| Compound | Space group | Method | Remark | Adsorption energy of H less that of S by r2SCAN [eV] |
|---|---|---|---|---|
| CuPd7S8 | P2/m | r²SCAN | −0.44 eV and +0.17 eV on other faces | -0.19 |